Simulation summary

compound & symmetry & case & theory & theoretical energy gap [eV] & measured \\
\hline
NiCo$_2$Si$_6$ & Immm, #71 & - & PW91 & 0.00 & - \\
Rb$_2$TiCl$_6$ & Fm-3m, #225 & in the Rb$_2$ZrCl$_6$ lattice & HSE06 & 3.57 & - \\
Mg$_4$HfSiO$_8$ & C2/m, #12 & at a pressure of 16 GPa & HSE06@PBE & 5.48 & - \\
In$_6$PAs$_2$Sb$_3$ & Cm, #8 & (100) in-plane biaxial strain of -1% & r²SCAN & 0.00 & - \\
rock-salt SnSe & - & (110) in-plane biaxial strain of +1.2% & rSCAN & 0.00 & unstrained SnSe (Pnma): band gap = 0.86 eV (300 K, indirect) \\
NbRu & P4/mmm & -1% uniaxial strain along [110] & WC & 0.00 & - \\
LaPd$_2$ & P6/mmm, #191 & - & PBEsol & 0.00 & - \\
GeSiO$_4$ & P2$_1$, #4 & in the SnSiO$_4$ lattice & HSE06@PBE & 5.81 & - \\